Computed values

Within r2SCAN+rVV10, CaCu₃B [#99] is found to have an atomic volume of 14 Å³ per atom.

Within GGA-PBEsol, CdSn₄Se₅ [#87] is found to have a mass density of 6.366 g/cm^3, a mean nearest-neighbour distance of 2.874 angstrom, a lattice constant a of 9.306 angstrom, a lattice parameter c of 5.916 angstrom and an average nearest-neighbor distance at the 6-coordinate Se site of 2.949 angstrom.